Calculated properties

SCAN predicts that hexagonal TiNbCAs (space group P-6m2, #187) has a density of states within about 0.2 eV of the Fermi level of 0.263 states/eV per atom.
PBEsol gives tetragonal CuAl<sub>3</sub> (space group P4/nmm, #129) a density of states within about 0.2 eV of the Fermi level of 0.336 states/eV per atom.
HSEsol+SOC predicts that hexagonal Ti<sub>2</sub>AgCuAl<sub>2</sub> (space group P-6m2, #187) has a density of states within about 0.2 eV of the Fermi level of 0.632 states/eV per atom.
r2SCAN gives tetragonal ordered Zr<sub>0.5</sub>Ti<sub>0.5</sub>VSi (space group P4mm, #99) a density of states within about 0.2 eV of the Fermi level of 0.484 states/eV per atom.